{"formula": "V2Br5Cl", "sg": "P1", "xc": "r2SCAN+U+rVV10", "energy above hull [meV/atom]": 40, "density [g/cm³]": 4.01}
{"formula": "Rb2LiPBr6", "sg": "Fm-3m", "xc": "r2SCAN+rVV10", "nearest neighbours (P–Br) [Å]": 2.56, "nearest neighbours (Li–Br) [Å]": 2.69, "nearest neighbours (Rb–Br) [Å]": 3.71}
{"formula": "Y2Pd4GeSi3", "sg": "P-4m2", "xc": "r2SCAN", "states at the Fermi level per eV per atom of its element (Y 4d)": 0.66, "states at the Fermi level per eV per atom of its element (Pd 4d)": 0.26, "states at the Fermi level per eV per atom of its element (Ge 4s)": 0.10, "states at the Fermi level per eV per atom of its element (Ge 4p)": 0.24, "states at the Fermi level per eV per atom of its element (Si 3p)": 0.41}
{"formula": "C15H13ClN2O2S", "sg": "P-1", "xc": "r2SCAN+rVV10 shifted to the HSE06 gap", "onset of direct absorption at 1 per μm [eV]": 3.23, "computed onset above band gap [eV]": 0.17, "onset of direct absorption at 10 per μm [eV]": 3.24, "direct absorption at 589 nm [per μm]": 0.00, "efficiency of an ideal solar cell 0.5 μm thick by direct absorption [%]": 2.4}
{"formula": "RbKZrBr6", "sg": "P-31c", "xc": "r2SCAN+rVV10", "quadrupole coupling size (K) [MHz]": 1.24, "highest NQR line (K) [MHz]": 0.621, "field gradient Vzz (Zr) [×10²¹ V/m²]": -0.10, "field gradient's asymmetry (Zr)": 0.00, "quadrupole coupling size (Zr) [MHz]": 0.426, "highest NQR line (Zr) [MHz]": 0.128}
{"formula": "Ba5Al3F19", "sg": "I4/m", "xc": "r2SCAN", "hole mass (along c) [m_e]": 18}
{"formula": "RbIn2Sn2Cl7", "sg": "Imm2", "xc": "r2SCAN+rVV10 shifted to the HSE06 gap", "refractive index at long wavelengths": 2.16, "electronic permittivity": 4.67, "refractive index at 589 nm": 2.41, "birefringence at long wavelengths": 0.048, "birefringence at 589 nm": 0.053, "onset of direct absorption at 1 per μm [eV]": 2.37}
{"formula": "C14H12O5", "sg": "P-1", "xc": "HSE06", "computed band gap [eV]": 3.6}